PBEsol ΔSCF on r²SCAN+rVV10 geometries predicts that an F atom (bonded to Ti of the surface; one of 2 alike) of reacted MoF6 (split into F4Mo (on Si and Ti) and 2 × F (on Ti)) on bare C54-TiSi2(001) (coverage 0.64 per nm²) (remark: its lab check passed, but had no case like this; the thin slab distorts; the surface is metastable, as it has a lower form; other products may be lower) has a core-level F 1s binding energy (from the Fermi level, calibrated to one measured line) of 683.68 eV.
HSE06-D3(BJ)//r²SCAN+rVV10 predicts that the reaction O-H* + HfCp2Cl2 → O-Hf(C5H5)Cl2* + CpH (HfCp2Cl2 = dichlorobis(cyclopentadienyl)hafnium) on amorphous SiO2 with 4.1 OH per nm² (1.45 nm² cell) (remark: not checked against measurements; includes a surface proton's move; one patch of a glass that a learned potential made; the slab has a lower form) has a reaction energy (from the separated reactants to the adsorbed products) of -1.17 eV, a reaction energy (from the separated reactants to the separated products) of -0.78 eV and a desorption energy of the gaseous product of 0.39 eV.
r²SCAN+rVV10//rev-vdW-DF2 gives the reaction Ni(dmap)* → Ni(CH3N(CH3)CHCH(CH3)O)* + H* on Ni/Si-terminated NiSi(111) (dmap: 1-dimethylamino-2-propoxide) (remark: the same calculation in rev-vdW-DF2 missed its lab check) an activation barrier from the adsorbed reactant of 1.57 eV.
PBEsol gives polar orthorhombic (Pca21) ZrO2 ((111) film at -1% biaxial strain, uniform polarization reversal with the polar and spacer layers swapping roles) (remark: the same calculation in r2SCAN+rVV10 missed its lab check; real films switch at far lower fields) an intrinsic coercive field from the path's steepest slope (forward) of 10.6 MV/cm and an intrinsic coercive field from the path's steepest slope (backward) of 10.6 MV/cm.